## hydroxylated m-HfO2(-111) slab with 2.3 singly coordinated and 2.3 bridge-bonded OH groups per nm² of surface, N atom (in C12H29N3Ta; bonded to 2 C and Ta, and to Hf of the surface) of the adsorbed product of the step O-H* + Ta(NtBu)(NEt2)3 → O-Ta(NtBu)(NEt2)2* + HNEt2, surface concentration Γ = 0.76 nm⁻²
PBEsol ΔSCF on r²SCAN+rVV10 geometries results
remark: not checked against measurements; the product may have lower forms
core-level nitrogen 1s binding-energy shift relative to N bonded to 2 C and Ta in gaseous Ta(NtBu)(NEt2)3: 0.10 eV

## amorphous In-Zn oxide (In:Zn = 1:5), Zn atom (neighbours O at 1.97, 2.01 and 2.03 Å; H at 1.67 Å; nearest metal Zn at 2.67 Å; 1.67 Å from the defect) at an O vacancy holding one H (charge +1; as H on metal; the missing O was bonded to 4 Zn; nearest metals Zn at 1.9 Å, Zn at 2.0 Å, Zn at 2.2 Å, Zn at 2.3 Å and Zn at 2.7 Å)
LAK ΔSCF on r²SCAN geometries results
remark: not checked against measurements; a learned potential made the glass; without the cell's charged background, about 0.2 eV higher per unit of positive charge
Zn 2p chemical shift in binding energy, referenced to the average of all Zn sites in the defect-free film: 0.36 eV

## fluorinated bixbyite In2O3(111), with 3.4 F per nm², reaction In* + NMe3(g) → In(NMe3)* at a top In atom (originally bonded to 3 O and 3 F), 1.78 nm² cell
ωB97M-V//r²SCAN+rVV10 results
remark: not checked against measurements; a state may be metastable
reaction energy ΔE for taking up the ligand: -0.85 eV

## SiO2, recoiling Si atom, α-quartz structure, bonded to 4 O, 180-atom cell at 0 K, kicked along [0.27 -1 0.73 -0.64], 49° from pointing at a bonded neighbour, on a line that passes 1.2 Å from the O atom 3.3 Å ahead, one trajectory after a recoil of 35.7 eV
r²SCAN molecular dynamics results
PKA displacement at t = 414.07 fs: 1.48 Å

## substitutional P at the Si site 5.4 Å below the Sc-terminated ScSi(010) surface, axes c < a < b
rev-vdW-DF2 results
remark: run without spin, though it may be magnetic
vertical offset of P above the highest atoms of the clean substrate: -5.35 Å
off-center displacement of P: 0.04 Å
distance between P and the closest Si atom: 2.50 Å
distance between P and the closest Sc atom: 2.69 Å
partial charge on P from Bader analysis: -1.67 e
maximum relaxation distance of any host atom: 0.04 Å

## α-Al2O3 (R-3c), Pt interstitial (Pt_i), charge +1, spin 1/2, about C1 symmetry, nucleus: Pt with 5 O at 2.02 to 2.31 Å and 1 Al at 2.19 Å, part of the defect and with the most spin
r²SCAN on HSE06 geometries results
Voronoi spin population of the atom: 0.646 electrons

## aluminum nitride AlN, Ga–N defect pair (Ga_Al–N_i), charge +2, spin 1/2, about C1 symmetry, nucleus: Al with 4 N at 1.83 to 1.95 Å, 2.79 Å from the atom with the most spin
HSE06 results
remark: the isotropic part lacks core polarization
²⁷Al isotropic hyperfine coupling constant: 45.1 MHz
²⁷Al anisotropic hyperfine constant b (A∥ = a + 2b): 8.65 MHz

## bare (110)-oriented Mo, band of the umbrella of CH3 bonded to Al (one mode per cell) at the reacting site after the step AlHMe2 → AlMe2* + H*, in-plane cell area of 1.1 nm²
rev-vdW-DF2 results
remark: such values missed their lab check in r2SCAN+rVV10; the product may have lower forms
harm. freq.: 1157 1/cm

## amorphous GeSe2, reaction Ge-Se + H2S → Ge-SH + H-Se of one molecule with one Ge-Se bond, at one 2.38 Å bond picked for a low product, with the attacked Ge bonded to 4 Se, and the leaving Se to 2 Ge at an angle of 81° to the bond
PBE0-D3(BJ) on r²SCAN+rVV10 geometries results
remark: not checked against measurements; a learned potential made the glass
pre-reactive complex energy relative to the separated reactants (free molecule and empty glass): -0.50 eV

## distorted cubic TaN(100) without adsorbates, intact adsorbed WF6, surface concentration Γ = 0.65 nm⁻²
r²SCAN on r²SCAN+rVV10 geometries results
remark: the thin slab distorts; the surface is metastable, as it has a lower form; a lower magnetic state wasn't used; a bond of the surface opens
work function of the adsorbate-covered surface: 4.67 eV

## C on O's site near the interface of amorphous HfO2 on amorphous InGaZn4O7, 3.7 Å into the amorphous InGaZn4O7 from interface 1
HSE06 results
remark: one site in one model; the glass itself may hold the carrier; a nearby site is lower; a lower state of another sort isn't counted; includes a wider rearrangement of the stack; an unsure charge correction; this method missed its lab check
+6/+4 trap level above the valence band edge of amorphous InGaZn4O7: 0.17 eV

## hydroxylated wurtzite ZnO(0001), with 5.6 bridging OH per nm², surface Zn atom (bonded to H and 3 O; 1.1 Å below the adsorbate-free surface's top heavy atom) beside intact adsorbed SiH4, coverage 0.92 per nm²
r²SCAN+rVV10 results
remark: the slab has an unscreened polarization field; at best metastable, as a reacted form is lower; a bond of the surface opens
Zn–H bond length: 1.70 Å
minimum bond distance r_min(Zn–O): 2.00 Å
longest Zn–O bond length: 2.11 Å

## amorphous In-Ga oxide (In:Ga = 1:5), O atom (bonded to 3 Ga at 1.85 to 1.93 Å), defect-free, quenched sample 6
r²SCAN with semicore states results
remark: such values missed their lab check; a learned potential made the glass
¹⁷O quadrupolar coupling constant C_Q: 5.50 MHz

## reaction Ru(cymene)(chd)* → Ru(cyclo[C(C(CH3)2)CHCHC(CH3)CHCH])(chd)* + H* on Ru(0001) precovered with 5.0 O per nm², 1.59 nm² cell, chd: 1,3-cyclohexadiene, cymene: p-cymene
harmonic transition-state theory on RPBE//rev-vdW-DF2 results
remark: any barrier to entering the layer is left out; may be too fast, as any rise to the separated fragments isn't counted
log₁₀ of the reaction probability per gas-surface collision at 300 °C, without blocking by the layer: -24.7

## OH/H-terminated Si(100)-(2×1) (one of each per dimer, all OH on the same side of the dimer row), surface Si atom (bonded to O and 2 Si, and to C of the adsorbate; 1.4 Å below the adsorbate-free surface's top heavy atom) beside reacted C2H2 (inserted into a surface Si-Si bond), surface concentration Γ = 0.85 nm⁻²
r²SCAN ΔSCF on r²SCAN+rVV10 geometries results
remark: the surface is metastable, as it has a lower form; other products may be lower
Si 2p3/2 binding energy (referenced to the vacuum level of the adsorbate-free surface, calibrated to one measured line): 104.71 eV
Si 2p3/2 chemical shift referenced to the substrate's own Si 2p3/2 line: 1.14 eV
initial-state contribution to the Si 2p3/2 core-level shift relative to the substrate peak: 0.51 eV
Si 2p3/2 XPS shift due to final-state effects, measured from the substrate's own peak: 0.63 eV

## palladium silicide PdSi (Pnma), unsupported (001) film with a thickness of 0.61 nm, made, 8 atomic planes, both surfaces ending in Si 0.73 Å above the adjacent Pd plane as cut
r²SCAN results
remark: not checked against measurements
formation energy per atom relative to the parent bulk crystal at 0 K: 0.501 eV/atom
excess energy normalized by the nominal surface area at 0 K: 1.66 J m-2

## amorphous gallium zinc oxide with an atomic Ga:Zn ratio of 2:1, O atom (bonded to 2 Ga and 2 Zn; to 2 Ga and 1 Zn without the defect; 3.75 Å from the defect) at an O vacancy with one H 2.0 Å away (charge -1; as H on metal; the missing O was bonded to 2 Ga and 2 Zn; the metals nearest to the vacant site are Ga at 1.5 Å, Zn at 1.6 Å, Ga at 2.0 Å, Zn at 2.7 Å and Zn at 2.8 Å)
r²SCAN results
remark: not checked against measurements; a learned potential made the glass; metals trap two of the electrons; without the cell's charged background, about 0.2 eV higher per unit of positive charge; with the core hole its sign may differ
initial-state oxygen 1s core-electron binding energy minus its mean value in the film without defects: -0.04 eV
ΔE_B(O 1s, initial state) with respect to the same site in the defect-free cell: -0.28 eV

## In-Ga-Zn oxide (amorphous, 2:1:2 metal atomic ratio), O atom (neighbours Ga at 1.80 Å (which has 4 O), Ga at 1.89 Å (3 O), Zn at 1.95 Å (5 O); 3.0 Å from the defect) at an O vacancy with one H 3.2 Å away (charge -1; as H on metal; the missing O was bonded to 1 In, 1 Ga and 2 Zn; the metals nearest to the vacant site are Ga at 1.5 Å, In at 1.9 Å, Zn at 2.2 Å, In at 3.0 Å and In at 3.6 Å)
HSE06 on r²SCAN geometries results
remark: such values missed their lab check; a learned potential made the glass; metals trap two of the electrons, and in HSE06 such forms are almost never as stable as charge +1
¹⁷O quadrupolar coupling constant C_Q: 5.05 MHz
quadrupole asymmetry parameter η: 0.47

## reaction RhCl(CO)2* → RhCl(CO)* + CO* on Si-terminated MnP-type RhSi(011) (axes b < a < c) precovered with 20.2 Rh per nm², in-plane cell area 1.58 nm²
optB88-vdW//rev-vdW-DF2 results
remark: the same calculation in rev-vdW-DF2 missed its lab check on clean surfaces' barriers; the surface itself rearranges; an adsorbed state may be short-lived; it may split as it lands
activation energy from the adsorbed reactant: 0.16 eV

## Sb adatom on Cu(110)
transition-state theory on RPBE with r²SCAN+rVV10's prefactor results
remark: the same calculation in r2SCAN+rVV10 missed its lab check on barriers; the prefactor is assumed, and may be tenfold off
single-path rate of place exchange between adatom and surface atom at 25 °C: 21000 s⁻¹
single-path rate of place exchange between adatom and surface atom at 100 °C: 840000 s⁻¹
single-path rate of place exchange between adatom and surface atom at 250 °C: 5.5e+07 s⁻¹
single-path rate of place exchange between adatom and surface atom at 400 °C: 5.6e+08 s⁻¹

## single Rh interstitial in amorphous SiOₓ, x = 1.75, total charge 0, sample mean over the set of cells
PBEsol on r²SCAN geometries results
remark: not checked against measurements; the glass is a bond-switching model
E_m (10 Å, from lowest-energy site): 2.38 eV

## reaction Rh(cyclo[CCH2CH2CHCHCH2CH2CH])(Cp)* → Rh(Cp)* + cyclo[CCH2CH2CHCHCH2CH2CH]* on Rh(100)
RPBE//rev-vdW-DF2 results
remark: this method puts whole depositions too far uphill; an adsorbate's ring lies on the surface, and has nearly left its metal
Δ_rE for separately adsorbed species: -0.45 eV

## monoclinic ZrO2, Se on the O site (Se_O), O site surrounded by 4 Zr atoms averaging 2.21 Å away, m_tot(q = +6) = 0 μB, m_tot(q = +5) = 1 μB, q = +6 not in its ground-state configuration
HSE06 results
remark: it has rearranged away from the named sites; one charge is never the lowest (negative U); an unsure charge correction; one vibration describes it poorly; such values missed their lab check
Huang–Rhys factor S for relaxation in charge state +6 from the geometry of charge state +5: 75
ħΩ (charge +6, +6/+5 configuration coordinate): 23 meV
Huang–Rhys factor S for relaxation in charge state +5 from the geometry of charge state +6: 150
ħΩ (charge +5, +6/+5 configuration coordinate): 19 meV

## bare rutile GeO2(110), ordered monolayer of the thiol C4H10S (R-SH → RS* + H*, R = butyl, H* on a surface anion), grafting density 2.8 molecules/nm², 1 per simulation cell
r²SCAN+rVV10 on rev-vdW-DF2 geometries results
remark: not checked against measurements; sensitive to the slab's thickness
grafting energy per molecule from the vapour onto the ungrafted surface (favourable when negative): -1.92 eV

## amorphous indium gallium oxide with an atomic In:Ga ratio of 3:1, O atom (bonded to 2 In and 1 Ga; 2.57 Å from the defect) (the higher in coupling of 2 such) at interstitial H (charge +1; as a hydroxyl; nearest metals In at 2.7 Å, In at 2.7 Å, In at 2.8 Å, Ga at 3.1 Å and In at 3.5 Å)
HSE06 on r²SCAN geometries results
remark: such values missed their lab check; a learned potential made the glass
¹⁷O quadrupolar coupling constant C_Q: 6.48 MHz

## aqueous oxidation of the Si-B bond of Si(OH)3-BH3⁻ (a cluster model of boron-doped silicon) by HO2⁻, single-step oxidation in 1 M etchant, 3 extra water molecules treated explicitly
B3LYP-D4/C-PCM results
remark: this method missed its lab check; continuum solvation is poor at so high a charge
Gibbs free energy increase at 25 °C between the two points that define the ωB97M-V barrier: 77.9 kJ mol⁻¹

## Ge(100)-(2×1), with one OH and one H on each dimer, and every OH on the same side of the row, recoil ejection of H from the surface, kick along the outward normal to the H atom, which has 1 H-Ge bond to the surface and lies 0.66 Å below the highest atom, 1.28 nm² cell at 0 K
PBEsol on r²SCAN geometries results
remark: the same calculation in r2SCAN missed its lab check on differences between elements' cohesive energies
energy required to fully detach neutral H without re-optimisation of any atomic positions: 3.14 eV

## Ca+Hf co-substituted rocksalt Al0.67Sc0.33N (cation-site fractions: 4.17% Ca, 4.17% Hf), unstressed, disorder represented by a single Al28Sc16Hf2Ca2N48 quasirandom cell
r²SCAN results
remark: not checked against measurements
a lattice parameter: 4.281 Å

## Y(C6H4O2)2(H2O)4⁻ (aq), square antiprismatic, singlet, ligand bound by 4 phenolic O; ligand, in any protonation state: catecholate
B3LYP-D4/C-PCM with 12 explicit outer waters results
mean bond length from Y to the ligand's phenolic O: 2.327 Å
d_avg(Y–OH₂): 2.505 Å
H-bond count with outer waters (solute as donor): 6
H-bond count with outer waters (solute as acceptor): 9

## near-interface V_O, monoclinic HfO2(001) on amorphous SiO2, 5.9 Å into the monoclinic HfO2 from interface 2, total charge +1, reaction: H in the O vacancy → the vacancy + H on a nearby anion
HSE06 + transition-state theory with a kT/h prefactor results
remark: one path at one site in one model; not checked against measurements
log10 of the ZPE-corrected forward rate constant in s⁻¹ at 125 °C: -28.9
log10 of the ZPE-corrected forward rate constant in s⁻¹ at 400 °C: -11.6

## gaseous InMe2(iPr-amd)⁻, doublet, rearranged, anion of: (N,N'-diisopropylacetamidinato)dimethylindium
ωB97X-D3(BJ) results
remark: the ion is at best metastable
net Hirshfeld charge on the In atom: 0.26 e
Hirshfeld ρ_s(In): 0.65

## exit-channel complex of the protolysis RuCl2(CO)3(g) + HI(g) → RuClI(CO)3(g) + HCl(g), singlet state
PBE0-D3(BJ)//ωB97X-D3(BJ) results
remark: not checked against measurements
relative enthalpy at 298 K (vs. separated reactants): -100.5 kJ mol⁻¹